* WOBr3 (C2/m): HSE06 hybrid DFT calculated bandgap energy 0.00 eV
* Fe2MnSi (Fm-3m), sheared by +3.6% between the [110] and [001] axes: DFT-LDA calculated bandgap energy 0.00 eV
* BiTe2 (P-1): HSE06+D3(BJ) calculated bandgap energy 0.00 eV
* Bi2BaO4 (C2/m): HSE06+D3(BJ) calculated bandgap energy 3.67 eV